Simulation summary

Within ωB97M-V/C-PCM//B3LYP-D4, OH⁻-mediated Nb–O bond scission in the Nb2O5 model cluster NbO(OH)2-ONbO(OH)2 in water (3 additional explicit water molecules, 1 M etchant, hydrolysis) (remark: this method missed its lab check; the change with temperature is unreliable; rough, as its top isn't a saddle; the metal has fewer neighbors than in many solids, so may react far more easily than its film; the metal may hold too few waters; ωB97M-V's barriers on metals are below measured ones; forms with a further bridge, which can be much lower, were left out) is found to have a log10 of the Eyring rate per bond in s⁻¹ (80 °C, 1 mol/L of etchant) of 9.0.

Within PBEsol on HSE06 geometries, gallium-site niobium (Nb_Ga) in GaN (charge 0, spin 1, about C3v symmetry, nucleus: Nb with 4 N at 2.06 to 2.16 Å, part of the defect and with the most spin) (remark: not checked against measurements) is found to have a quadrupole coupling eQVzz/h of ⁹³Nb of -12.7 MHz.

Within r²SCAN+rVV10, a surface Ir atom (bonded to 9 Ir, and to Si of the adsorbate; 0.1 Å above the adsorbate-free surface's top heavy atom; one of 2 alike) beside intact adsorbed SiCl2 on adsorbate-free Ir(111) (surface concentration Γ = 0.98 nm⁻²) (remark: at best metastable, as a reacted form is lower) is found to have a shortest bond length Ir-Ir of 2.65 Å, a longest bond length Ir-Ir of 2.84 Å and a bond length Ir-Si (to the adsorbate) of 2.30 Å.

Fe on Si's site in zinc-blende GeSi [F-43m] (ordered model, charge -2, 4 unpaired electrons, no free-carrier scattering, 1e20 defects/cm³) was studied in HSE06 (partly with r²SCAN force constants) + T-matrix and Boltzmann transport (remark: the same calculation in r2SCAN missed its lab check on dopants that give free carriers; leaves out scattering by the defect's spin or reorientation; the real, disordered material conducts heat much less well), where its mean phonon-defect scattering rate (0.5 THz) equals 0.041 ns⁻¹, its mean phonon-defect scattering rate (1 THz) equals 0.75 ns⁻¹, its mean phonon-defect scattering rate (1.5 THz) equals 5.6 ns⁻¹, its mean phonon-defect scattering rate (2 THz) equals 100 ns⁻¹, its mean phonon-defect scattering rate (3 THz) equals 120 ns⁻¹ and its mean phonon-defect scattering rate (4 THz) equals 77 ns⁻¹.

the decomposition of SiF3CH3* into SiF2CH3* and F* over Si/Ti-terminated TiSi2(131) in the C54 phase (lattice constants ordered a < b < c) was studied in optB88-vdW//rev-vdW-DF2 (remark: not checked against measurements), where its reaction energy (each species adsorbed separately) equals -0.98 eV.

The reaction Si-H + NH3 → Si-NH2 + H2 of one molecule with one Si-H bond in amorphous Si:H at 10 at.% H concentration (cell composition H12Si108) (attack on Si at one representative 1.5 Å bond, its nearest-neighbour distances being 1.50 Å to H and 2.33, 2.35 and 2.48 Å to Si, with the outgoing H attached to 1 Si) was studied in PBE0-D3(BJ) on r²SCAN+rVV10 geometries (remark: barely checked against measurements; a learned potential made the glass; some cells of the glass have a lower form; probably about 0.2 eV too low, to judge by coupled cluster on molecules; the highest of 2 saddles), where its transition-state energy (relative to the free gas and the empty glass) equals 1.01 eV.

Within PBE0-D3(BJ) on r²SCAN+rVV10 geometries, one H2 molecule in amorphous Sc2O3 (at one cell's bottleneck, in a ring of 3 Sc and 3 O atoms, centred 1.8 Å from the nearest atom of the undisturbed glass, closest contact H to Sc 1.94 Å) (remark: not checked against measurements; a learned potential made the glass; for the intact gas, which may also react with the glass) is found to have a barrier to permeation (highest point of the easiest path through the glass, relative to the free gas) of 1.83 eV and a barrier to diffusion (highest point of the easiest path through the glass, relative to the lowest site) of 1.79 eV.

A hydrogen–tungsten defect pair (H_i–W_Hf) in monoclinic HfO2 [P2_1/c] (net spin moment: 1 μB for charge +2, 2 μB for charge +1, metastable defect configuration for charge +1) was studied in DD-r²SCAN (remark: the pair isn't bound at some charges; such values missed their lab check), where its vertical emission energy if radiative (electron capture at charge +2) equals 1.95 eV and its vertical photoionization energy (electron release from charge +1) equals 4.00 eV.

Within PBEsol ΔSCF on HSE06 geometries, a Zr atom (bonded to 6 O at 2.03 to 2.31 Å; 2.5 Å from the defect's centre; 4.1 Å into the amorphous ZrO2 from the interface) at an O vacancy (charge +1; spin moment 1 μB; 5.6 Å into the amorphous ZrO2 from the interface) in a stack of a-ZrO2/a-Al2O3 stack (remark: atoms' shifts narrowly missed their lab check; one small model of the interface; the mean of any spin-split line; includes a wider rearrangement of the stack) is found to have a core-level Zr 3d binding-energy shift (relative to the same atom without the defect) of -0.89 eV.

An N atom (bonded to C and Mo, and to Ru of the surface) of intact adsorbed Mo(NtBu)2(NMe2)2 on bare Ru(0001) (coverage 0.63 per nm²) was studied in r²SCAN on r²SCAN+rVV10 geometries (remark: partly dissociated, with a bond stretched by over 18%), where its Bader charge of N (ground state) equals -1.09 e, its Bader charge of N (with the core hole, counting its charge) equals -1.11 e and its adsorbate's gain of Bader electrons with the core hole (which overstates the charge transfer) equals 0.89.

Within DFT (r2SCAN), an O vacancy with added H near the interface of amorphous Al2O3 on β-Ga2O3(-201) (6.0 Å into the β-Ga2O3 from interface 1) (remark: one site in one model; the passivant doesn't stay bonded at the defect; its depth differs with its charge; this method missed its lab check) is found to have a O-H bond length (charge state +3) of 0.982 Å, a harmonic O-H stretch wavenumber (charge state +3) of 3417 cm-1, an anharmonic O-H stretch wavenumber (charge state +3) of 3156 cm-1, a harmonic O-D stretch wavenumber (charge state +3) of 2488 cm-1 and an anharmonic O-D stretch wavenumber (charge state +3) of 2350 cm-1.

The recoil ejection of HF from the surface of α-cristobalite SiO2(101) slab with F coverage 4.9 nm⁻² and 4.9 nm⁻² of additional HF (single trajectory, 1.106 eV kick to the whole HF along the outward normal, not covalently bound, F 1.21 Å below the topmost atom, 1.63 nm² surface cell at 0 K) was studied in r²SCAN molecular dynamics (remark: may be off, as the trajectory didn't conserve energy well), where its rise of the HF (at 154.3 fs) equals 3.50 Å.

the reaction Ru(C6H6)(chd)* → Ru(C6H6)* + chd* on Al-terminated RuAl(100) precovered with 22.3 Ru per nm² (1.61 nm² cell, chd: 1,3-cyclohexadiene) was studied in rev-vdW-DF2 (remark: this method missed its lab check on clean surfaces' barriers; the search may have missed a lower arrangement of the layer; no saddle, and the path may rise further), where its energy of the proposed path's top relative to the gas-phase reactant equals -5.18 eV.

Within DFT (r2SCAN), Hf at the Mo(110)/TiN(001) coincidence interface (1 solute per 0.84 nm², 12:10 surface unit cell match, twist angle 26.2°, TiN strain -1.9% and -4.1%) (remark: not checked against measurements; an idealized interface, with no sites tried inside the TiN; the fracture surfaces are metastable) is found to have a free-surface segregation energy from a substitutional site in bulk Mo (negative if bound) (solute on the TiN fracture surface) of 3.60 eV.

Within DFT (r2SCAN), a Ga atom (bonded to 5 O; to 4 O without the defect; 1.87 Å from the defect) at an O vacancy (charge +2; the missing O was bonded to 3 Ga; nearest metals Ga at 1.9 Å, Ga at 1.9 Å, Ga at 2.1 Å, Ga at 3.2 Å and Zn at 3.5 Å) in amorphous Ga-Zn oxide (Ga:Zn = 2:1) (remark: not checked against measurements; a learned potential made the glass; includes a lasting rearrangement of the glass; without the cell's charged background, about 0.2 eV higher per unit of positive charge; with the core hole its sign may differ) is found to have an initial-state Ga 1s binding-energy shift (relative to its element's mean in the defect-free film) of 0.20 eV and an initial-state Ga 1s binding-energy shift (relative to the same atom without the defect) of -0.22 eV.

Within rev-vdW-DF2, an ordered monolayer of the amine C8H19N (R-NH2 → RNH2*, R = octyl) on bare Rh(111) substrate (Γ = 4.02 molecules nm⁻², 1/cell) (remark: this kind of calculation missed its lab check) is found to have a monolayer thickness (from the uncoated surface's top atom to the molecules', not counting H) of 9.0 Å.

An O atom (bonded to 3 Ga; 3.98 Å from the defect) at an O vacancy holding one H (charge +1; as H on metal; the missing O was bonded to 3 Ga; nearest metals Ga at 1.7 Å, Ga at 2.1 Å, Ga at 2.2 Å, Ga at 3.4 Å and Ga at 3.6 Å) in indium gallium oxide (amorphous, 1 In per 5 Ga) was studied in LAK on r²SCAN geometries (remark: such values missed their lab check; a learned potential made the glass; the structure isn't a minimum in HSE06), where its quadrupole coupling C_Q of ¹⁷O equals 5.87 MHz.

Within LAK on r²SCAN geometries, an O atom (neighbours Zn at 1.89 Å (which has 3 O), In at 2.05 Å (5 O), In at 2.13 Å (5 O); H at 2.23 Å; 1.83 Å from the defect) at an O vacancy with one H 3.5 Å away (charge -1; as H on metal; the missing O was bonded to 1 In, 1 Ga and 1 Zn; the metals nearest to the vacant site are Zn at 1.7 Å, In at 1.9 Å, In at 2.4 Å, Zn at 3.3 Å and In at 3.4 Å) in amorphous In-Ga-Zn-O (In:Ga:Zn = 2:1:2) (remark: such values missed their lab check; a learned potential made the glass; it may ionize in a larger cell; metals trap two of the electrons, and in HSE06 such forms are almost never as stable as charge +1) is found to have a quadrupole coupling C_Q of ¹⁷O of 2.81 MHz and a field-gradient asymmetry η of 0.42.

Ta [Im-3m] (under (123)[-1-11] shear, all other stress components relaxed) was studied in DFT (r2SCAN), where its stiffness of the softest long-wavelength acoustic wave (at 10.5% shear strain) equals 27.8 GPa and its stiffness of the softest long-wavelength acoustic wave (at 14% shear strain) equals 16.6 GPa.

Within hybrid DFT (HSE06), Pt on Si's site next to Se on Si's site in diamond cubic Si [Fd-3m] (charge +1, spin 1/2, about C1 symmetry, nucleus: Si with 3 Si at 2.33 to 2.37 Å and 1 Pt at 2.34 Å, 2.34 Å from the atom with the most spin) (remark: sensitive to the k-mesh) is found to have a net spin on the atom (in its Voronoi cell) of 0.194 electrons, a net s spin on the atom (in its PAW sphere) of 0.012 electrons, a net p spin on the atom (in its PAW sphere) of 0.068 electrons and a net d spin on the atom (in its PAW sphere) of 0.001 electrons.

Within LAK on r²SCAN geometries, a Zn atom (bonded to 5 O; to 4 O without the defect; 3.31 Å from the defect) at interstitial H (charge +1; as a hydroxyl; nearest metals Zn at 2.4 Å, Zn at 2.4 Å, Zn at 2.5 Å, Zn at 2.6 Å and In at 2.6 Å) in indium zinc oxide (amorphous, 1 In per 2 Zn) (remark: such values missed their lab check; a learned potential made the glass) is found to have a quadrupole coupling C_Q of ⁶⁷Zn of -21.7 MHz.

The reaction AsH2* → AsH* + H* (decomposition of an adsorbed fragment; the group's H moves to a surface P atom that is three or more bonds from its site, and its As atom bonds to a surface P atom that is three or more bonds from its site) at two bonded surface atoms (Ga-AsH2 and P-H) on otherwise clean GaP(110) surface (slab area 1.25 nm² per cell) was studied in RPBE//r²SCAN+rVV10 (remark: not checked against measurements), where its reaction energy equals 1.41 eV.

Within PBEsol at r²SCAN's lattice, yttrium-site aluminum (Al_Y) in C-type Y2O3 (charge -1, C1 but nearly C2 symmetry, local vibrational mode: the only one found about its light atoms, mostly of atoms other than the defect's Al) (remark: its lab check passed, but had no case like this; may lie within the host's longitudinal optical band) is found to have a harmonic wavenumber of 606 cm-1.

Within hybrid DFT (HSE06), O vacancy with 2 added H atoms near the amorphous ZrO2/amorphous SiO2 interface (within non-crystalline ZrO2, 1.2 Å from interface no. 1) (remark: one site in one model; not checked against measurements) is found to have a binding energy (positive if bound) relative to 2 free H atoms (charge +1 before and after) of 4.77 eV, a binding energy (positive if bound) relative to 2 free H atoms (charge 0 before and after) of 5.83 eV and a binding energy (positive if bound) relative to 2 free H atoms (Fermi level at the CBM of amorphous ZrO2) of 5.83 eV.

Within PBEsol on r²SCAN geometries, aluminum-site iridium (Ir_Al) in AlNi [Pm-3m] (remark: not checked against measurements) is found to have a solution energy (against bulk Ir and bulk Al) of 1.49 eV.

Within DFT (LDA), layered hexagonal (held flat) ZnO with Na on 16.7% of the cation sites and Y on 16.7% of the cation sites (stress-free, one quasi-random Zn32Na8Y8O48 cell) (remark: not checked against measurements) is found to have a lattice constant a of 3.507 Å and a lattice constant c of 4.490 Å.

Within hybrid DFT (HSE06), a silicon–hafnium defect pair (Si_Al–Hf_Al) in corundum (Al2O3) (ground-state structure at each charge state q) (remark: not checked against measurements) is found to have a relaxation volume (charge 0) of 16.6 Å³, a slope of the formation energy with tensile biaxial strain in the (001) plane (charge 0) of -469 meV/% and a slope of the formation energy with tensile strain under uniaxial stress along [100] (charge 0) of -164 meV/%.

Within B3LYP-D4/C-PCM, TS2 of the aqueous TaO(OH)2-OTaO(OH)2 + F⁻ reaction (Ta–O cleavage, cluster model of Ta2O5) (4 further explicit waters, etchant at 1 mol/L, a path on which the metal first binds the new group; at this point: 2 H transfers) is found to have a Ta-O distance (bond to the leaving group) of 2.041 Å and a magnitude of the imaginary frequency of 764 cm-1.

Pd on Mg's site in MgZn3Se4 [P-43m] (an ordered alloy) was studied in hybrid DFT (HSE06) (remark: less sure for a partly filled d or f shell; the host's gap may be too narrow), where its transition level above valence band (+1/0) equals 0.56 eV, its transition level below conduction band (+1/0) equals 2.08 eV, its transition level above valence band (0/-1) equals 1.43 eV and its transition level below conduction band (0/-1) equals 1.21 eV.

Within r²SCAN+rVV10, a metal–ferroelectric–metal stack (P4mm KNbO3 (001) film, RuAl (001) electrodes with Ru termination, short-circuited) (NbO2-terminated bottom, KO-terminated top, 16 cation monolayers, CsCl-prototype RuAl electrodes strained to match the film, abrupt single-domain supercell, polarization pointing toward the top electrode, plane 1 at the interface the polarization points away from) (remark: not checked against measurements; the electrode is strained by up to 5.8%) is found to have an out-of-plane polar cation-anion offset in cation plane 7 of 0.11 Å, an out-of-plane polar cation-anion offset in cation plane 8 of 0.06 Å, an out-of-plane polar cation-anion offset in cation plane 9 of 0.11 Å, an out-of-plane polar cation-anion offset in cation plane 10 of 0.06 Å, an out-of-plane polar cation-anion offset in cation plane 11 of 0.11 Å and an out-of-plane polar cation-anion offset in cation plane 12 of 0.06 Å.

gaseous ZrCl4(AsH3) (name: (arsine)tetrachlorozirconium) was studied in binary-encounter-Bethe (BEB) theory on G0W0 levels//ωB97X-D3(BJ) (remark: not checked against measurements), where its electron-impact ionization rate coefficient (Maxwellian electrons, kT = 2 eV) equals 4.5e-16 m³/s, its electron-impact ionization rate coefficient (Maxwellian electrons, kT = 3 eV) equals 4.5e-15 m³/s, its electron-impact ionization rate coefficient (Maxwellian electrons, kT = 5 eV) equals 3.2e-14 m³/s and its electron-impact ionization rate coefficient (Maxwellian electrons, kT = 10 eV) equals 1.7e-13 m³/s.

a selenium vacancy near the interface of h-BN on monolayer WSe2 (1.6 Å from interface 1 in monolayer WSe2) was studied in TASK (remark: one site in one model; includes a wider rearrangement of the stack; the same calculation in HSE06 missed its lab check), where its transition level above valence band of monolayer WSe2 (0/-1) equals 1.14 eV.